First-principles data

When N on S's site in stibnite Sb2S3 in Pnma (on the 4c site with 3 Sb neighbours at a mean 2.75 Å) is calculated with DD-RSH-CAM (remark: this charge state isn't settled), the distance from the N atom to its nearest neighbour, S (charge +5) is 1.50 Å, the displacement of the N atom from the lattice site (charge +5) is 0.59 Å, the distance from the N atom to its nearest neighbour, S (charge +4) is 1.51 Å, the displacement of the N atom from the lattice site (charge +4) is 0.45 Å, the distance from the N atom to its nearest neighbour, S (charge +3) is 1.61 Å and the displacement of the N atom from the lattice site (charge +3) is 0.32 Å.